Computed values

Within r²SCAN+rVV10, BaGeO2 (Pnma) is found to have a theoretical least direct gap of 0.72 eV. Within Boltzmann equation in r²SCAN, Be3Si2O7 (#155) (temperature: 300) is found to have a mean lattice thermal conductivity in r2SCAN at 300 K of 15.2 W/(m K), a lattice thermal conductivity in its worst direction at 300 K by the Boltzmann equation in r2SCAN of 11.67 W/(m K), a ratio of the best direction's lattice thermal conductivity to the worst's at 300 K by the Boltzmann equation in r2SCAN of 1.92, a mean width of the phonons, as a share of their frequency, at 300 K by the Boltzmann equation in r2SCAN of 1.70 % and a share of the lattice thermal conductivity that is tunnelling between modes at 300 K by the Boltzmann equation in r2SCAN of 4.00 %.